Computed values

MgAuGa5 in P4/mmm
functional: DFT (r2SCAN)
DOS(EF) (with SOC): 0.37 per eV per atom

Cu2Au8Sn in Cmmm
functional: DFT (r2SCAN)
DOS(EF) (with SOC): 0.30 per eV per atom

Ca2PtGa in P21/m
functional: DFT (r2SCAN)
DOS(EF) (with SOC): 0.66 per eV per atom

La8Ir4Ag in C2/m
functional: DFT (r2SCAN)
DOS(EF) (with SOC): 0.72 per eV per atom